Formula	Space group	Theory	Remark	net magnetization [μB per atom]
K2PdSe2	Cmc21	DFT-r2SCAN	-	0.0
K4O(O2)	I4/mcm, tetragonal	DFT-r2SCAN	-	0.0
BiSbCl2	C2/m, monoclinic	optB86b-vdW	-	0.0
CsMoO3F	Cm	DFT-r2SCAN	-	0.0
copper zirconium chloride (Cu2ZrCl6)	C2, monoclinic	r2SCAN+rVV10	-	0.0
TeIBr	P2_1/m, monoclinic	optB86b-vdW	-	0.0
Li5VOF5	P4/mmm, tetragonal	r2SCAN+U	-	0.0
AgTmGe2S4	Pm	r2SCAN+rVV10	4f moments left out	0.0
La2NiN2	I4/mmm	r2SCAN+rVV10	-	0.0
LiHfSiAs	P4/nmm, tetragonal	DFT-r2SCAN	-	0.0
Li4(BH4)Cl3	Cc	DFT-PBEsol	-	0.0
Ca2P2S6	P2_1/c, monoclinic	DFT-r2SCAN	-	0.0
Sb2SiS2F6	C2, monoclinic	r2SCAN+rVV10	-	0.0
Ga2Te3 (gallium sesquitelluride)	Cc, monoclinic	DFT-r2SCAN	-	0.0
thorium rhodium silicide (ThRhSi)	I4_1md, tetragonal	DFT-r2SCAN	-	0.0
titanium hydride (Ti2H)	Pn-3m, cubic	DFT-r2SCAN	-	0.0
HgI2	Pnma	HSE06+D3	-	0.0
intermetallic CaAu2	P6/mmm, hexagonal	r2SCAN+rVV10	-	0.0
sodium lithium palladium phosphide (NaLiPdP2)	Cmcm, orthorhombic	r2SCAN+rVV10	-	0.0
Pb2BiOF5	Imm2	DFT-PBEsol	-	0.0
WAs2Te2	P3m1	r2SCAN+rVV10	-	0.0
intermetallic Ba2TlSn	P4/mmm, tetragonal	DFT-r2SCAN	-	0.0
lutetium tantalum carbide (LuTaC2)	R-3m, rhombohedral	r2SCAN+rVV10	-	0.0
copper scandium telluride (CuScTe2)	P3m1, trigonal	HSE06+D3	-	0.0